Calculated properties

transition-state theory on optB88-vdW//r2SCAN+rVV10 run on bare Cu(111), reaction [C4H7O2]* + Ru(tmm)(CO)3 → [C4H7O2]Ru(tmm)(CO)2* + CO (Ru(tmm)(CO)3 = tricarbonyl(trimethylenemethane)ruthenium) at a full inhibitor layer of butanoic acid (bound by nPrCOOH → C4H7O2* + ½ H2; 6.1 per nm²), less one molecule per cell,, 1.48 nm² cell, gas at 10 Pa (remark: not checked against measurements; an unconfirmed saddle; the separated products may be too high; with estimated vibrations) finished: log10 of the net rate per site in s⁻¹ at 150 °C, ignoring competing reactions = -22.6, log10 of the net rate per site in s⁻¹ at 250 °C, ignoring competing reactions = -18.5, log10 of the net rate per site in s⁻¹ at 350 °C, ignoring competing reactions = -15.7